tetragonal Sc4YN5 (I4/m, No. 87)
functional: PBE
bulk modulus: 187 GPa

monoclinic ZnMgSiO4 (C2/m, No. 12)
functional: rigid-ion Morse (force field)
bulk modulus: 116 GPa

monoclinic ScYN2 (C2/m, No. 12)
functional: PET-OMat-S+D3(BJ) (machine-learned potential)
bulk modulus: 175 GPa

triclinic WHf3O8 (P1, No. 1)
functional: CHGNet 0.3.0 (machine-learned potential)
bulk modulus: 175 GPa

monoclinic iron(III) tantalate (P2_1/c, No. 14)
functional: MACE-MPA-0 (machine-learned potential)
remark: not the ground state
bulk modulus: 187 GPa

tetragonal Ga2InAlSb4 (P-42m, No. 111)
functional: PBEsol
bulk modulus: 49 GPa

Sr6N2BiSb (Fm-3m)
functional: PBE
bulk modulus: 45 GPa

CdHg4S5 (I-4m2)
functional: Stillinger-Weber (force field)
bulk modulus: 67 GPa